Formula & Symmetry & System & Method & Result \\
\hline
CdCu$_2$O$_3$ & No. 59 & - & HSE & formation energy -0.60 eV/atom \\
AlCu$_4$Sc & No. 216 & - & SevenNet-0 (machine-learned potential) & bulk modulus 111 GPa \\
AgHfIrSc & No. 216 & on the lattice of ScHfIrRh & rSCAN & density of states within about 0.2 eV of the Fermi level 0.679 states/eV per atom; mean Fermi velocity 4.178 10⁵ m/s \\
SiGe & P21 & -3% uniaxial strain along [100], other dimensions held & r²SCAN & mean distance to the nearest neighbour 2.381 Å; shortest distance from Ge to its first shell of neighbours 2.373 Å; longest distance from Ge to its first shell of neighbours 2.463 Å \\